| Formula | Symmetry | Method | Remark | Highest-frequency Γ mode without LO–TO splitting [cm⁻¹] |
|---|---|---|---|---|
| Y2AgSe | Cmcm | PBEsol | without LO-TO splitting | 208 |
| TaW2Mo | F-43m | EAM (force field) | without LO-TO splitting | 225 |
| MgYNiCu | F-43m | SevenNet-l3i5 (machine-learned potential) | without LO-TO splitting | 234 |
| NiPtBi2 | P-3m1 | PBEsol | without LO-TO splitting | 211 |
| Mn2Fe2Co3 | I4/mmm | PET-OMat-S (machine-learned potential) | without LO-TO splitting | 264 |
| RhNi4Al5 | P4/mmm | MACE-MPA-0 (machine-learned potential) | without LO-TO splitting | 353 |
| YPtAg | Cmcm | PBEsol | without LO-TO splitting | 183 |
| CoCu3Al | I4mm | SevenNet-0 (machine-learned potential) | doubtful: it relaxed to a cell whose proportions differ from the given one's by over 8%; without LO-TO splitting | 310 |